Computed values

With hybrid DFT (HSE06), we obtain for Bi4Ti3O12 (I4/mmm) a calculated E<sub>g</sub>^dir of 3.66 eV.
With r²SCAN+rVV10, we obtain for Cs3Tl5 (C2/c) a spin polarization P of the electric current (P < 0 for minority spin) of 0.0 %, a r.m.s. velocity on the Fermi surface of 2.92 10⁵ m/s, a smallest principal value of the plasma frequency tensor of 0.62 eV, a ρλ product of 107.9 10⁻¹⁶ Ω m², a minimum ρλ over the transport axes of 48.9 10⁻¹⁶ Ω m² and a highest ρλ among the transport axes of 273.7 10⁻¹⁶ Ω m².
With DFT (r2SCAN), we obtain for ScIrH (Pmma) a ΔH<sub>f</sub> of -0.81 eV/atom.
With DFT (r2SCAN), we obtain for BaGeTeS (Pmn2<sub>1</sub>, #31) a net spin moment of 0.00 μB/atom.
With DFT (r2SCAN), we obtain for ZrNbTlC (P-6m2) a ρ<sub>calc</sub> of 9.70 g/cm3, a ΔE vs. competing phases of 40 meV atom⁻¹, an E<sub>coh</sub> of 6.01 eV/atom and a total DOS at the Fermi energy of 0.33 per eV per atom.
With r²SCAN, for the best-conducting or the mean polarisation, we obtain for CaCu<sub>3</sub>Zn<sub>2</sub> (Cccm, #66) a lowest plasmon energy for the most conductive or the average polarisation of 12.18 eV.
Experiment gives Th2Al (I4/mcm) a superconducting temperature of 0.1 K (C16 (Al2Cu type)). Calculations on Th<sub>2</sub>Al (I4/mcm, #140) with anisotropic Eliashberg theory in PBEsol yield an anisotropic Eliashberg T<sub>c</sub> of 1.3 K.
In experiments on Mg3(PO4)2 (P21/c), the formation enthalpy is -3780.7 kJ/mol (298 K). With DFT (r2SCAN), we obtain for farringtonite trimagnesium phosphate a ΔH<sub>f</sub> of -2.85 eV/atom.
With r²SCAN+rVV10 with independent particles and HSE06's gap, where absorption reaches 1 per μm, we obtain for ZnP<sub>5</sub>S<sub>3</sub> (P-1, #2) (remark: by direct transitions alone, 0.06 eV above the indirect gap) a photon energy at which the absorption coefficient reaches 1 μm⁻¹ of 1.70 eV.
Calculations on ReOs (Pnma, #62) with DFT (r2SCAN) yield a ρ<sub>calc</sub> of 21.82 g/cm3, a ΔE vs. competing phases of 8 meV atom⁻¹, an E<sub>coh</sub> of 7.93 eV/atom and a total DOS at the Fermi energy of 0.63 per eV per atom.
With r²SCAN+rVV10, we obtain for TlZnMoO<sub>4</sub>(OH) (P2<sub>1</sub>/c, #14) a ρ<sub>calc</sub> of 5.36 g/cm3, a ΔE vs. competing phases of 68 meV atom⁻¹ and an E<sub>coh</sub> of 4.59 eV/atom.
With r²SCAN+rVV10, we obtain for YReC (P42/mmc) a ΔH<sub>f</sub> of -0.07 eV/atom.